First-principles data

| formula | system | method | remark | ΔG°(25 °C) [kJ/mol] |
|---|---|---|---|---|
| aqueous conversion of [Pb(C3H4N2)(H2O)4]²⁺ (roughly square pyramidal, singlet, ligand bound by 1 ring N, protonated at ring N) to [Pb(C3H4N2)(H2O)2]²⁺ (trigonal pyramidal, singlet, ligand bound by 1 ring N, protonated at ring N) | balanced by liquid water; ligand, in any protonation state: pyrazole | ωB97M-V/SMD//B3LYP-D4 with no outer waters | not checked against measurements | -2.4 |